With DFT (r2SCAN), we obtain for SnSi5C6 (No. 8) (under biaxial strain of -3.6% in the (001) plane, other dimensions fixed) a mean NN distance of 1.858 angstrom, a minimum first-shell distance around Sn of 2.028 angstrom and a maximum distance from Sn to its first-shell neighbors of 2.091 angstrom.
With DFT-PBEsol, we obtain for a 2D sheet of Mg2Cd2I5Cl3 (+1% in-plane biaxial strain) a mean NN distance of 2.741 angstrom, a thickness excluding van der Waals radii of 3.519 angstrom, a minimum first-shell distance around Cd of 2.768 angstrom and a maximum distance from Cd to its first-shell neighbors of 2.925 angstrom.
Calculations on BaSrHfTiO6 (Cm) (+2% uniaxial strain along [001], other dimensions held) with DFT (r2SCAN) yield a mean NN distance of 2.164 angstrom, a minimum first-shell distance around Ba of 2.846 angstrom and a maximum distance from Ba to its first-shell neighbors of 2.976 angstrom.
Calculations on GaBNP (No. 187) (lattice parameters set to AlBNP values) with PBE+D3(BJ) yield a mean NN distance of 1.823 angstrom and a ⟨dNN⟩ (Ga site, 3-fold coordination) of 1.823 angstrom.
With r2SCAN+D3(BJ), we obtain for BaO (No. 129) (lattice parameters set to PbO values) a mean NN distance of 2.384 angstrom and a ⟨dNN⟩ (Ba site, 4-fold coordination) of 2.384 angstrom.
With DFT-PBEsol, we obtain for VCoSi (No. 62) (+3.38% shear deformation between [001] and [010]) a mean NN distance of 2.292 angstrom, a minimum first-shell distance around Co of 2.203 angstrom and a maximum distance from Co to its first-shell neighbors of 2.257 angstrom.
With DFT-PBE, we obtain for Mn2CoNi (No. 47) (under biaxial strain of +2.4% in the (010) plane, other dimensions fixed) a mean NN distance of 2.526 angstrom, a minimum first-shell distance around Co of 2.517 angstrom and a maximum distance from Co to its first-shell neighbors of 2.575 angstrom.
With DFT-PBEsol, we obtain for Hg2AsI (No. 160) (lattice parameters set to Cd2AsI values) a mean NN distance of 2.665 angstrom and an average Hg-site bond length (first coordination sphere) of 2.572 angstrom.
Calculations on Ag6GaSn (No. 25) (under biaxial strain of +3% in the (001) plane, other dimensions fixed) with DFT-PBEsol yield a mean NN distance of 2.896 angstrom, a minimum first-shell distance around Sn of 2.944 angstrom and a maximum distance from Sn to its first-shell neighbors of 3.013 angstrom.
With DFT (r2SCAN), we obtain for HfGeZrTiO8 (I-4) (+2.4% biaxial strain in the (001) plane, other dimensions held) a mean NN distance of 1.893 angstrom, a minimum first-shell distance around Ti of 1.878 angstrom and a maximum distance from Ti to its first-shell neighbors of 1.878 angstrom.
Calculations on YbMn2Sb2 (No. 164) (under biaxial strain of -3% in the (0001) plane, other dimensions fixed) with DFT-PBEsol yield a mean NN distance of 2.658 angstrom, a minimum first-shell distance around Mn of 2.560 angstrom and a maximum distance from Mn to its first-shell neighbors of 2.881 angstrom.
With DFT (LDA), we obtain for TiZrO4 (Pmmn) (on the lattice of HfZrO4) a mean NN distance of 2.000 angstrom and a ⟨dNN⟩ (Ti site, 8-fold coordination) of 2.175 angstrom.
With DFT (r2SCAN), we obtain for HfW2 (No. 227) (lattice parameters set to HfV2 values) a mean NN distance of 2.726 angstrom and a ⟨dNN⟩ (W site, 6-fold coordination) of 2.577 angstrom.
With DFT-PBEsol, we obtain for CaPb3 (No. 221) (lattice parameters set to LaPb3 values) a mean NN distance of 3.451 angstrom and a ⟨dNN⟩ (Ca site, 12-fold coordination) of 3.451 angstrom.
Calculations on cubic AlAs (under biaxial strain of +2% in the (111) plane, other dimensions fixed) with DFT-PBE yield a mean NN distance of 2.498 angstrom, a minimum first-shell distance around Al of 2.498 angstrom and a maximum distance from Al to its first-shell neighbors of 2.519 angstrom.
Calculations on Ni8GeSi7 (No. 8) (under biaxial strain of -1.5% in the (001) plane, other dimensions fixed) with DFT-PBEsol yield a mean NN distance of 2.258 angstrom, a minimum first-shell distance around Ni of 2.241 angstrom and a maximum distance from Ni to its first-shell neighbors of 2.715 angstrom.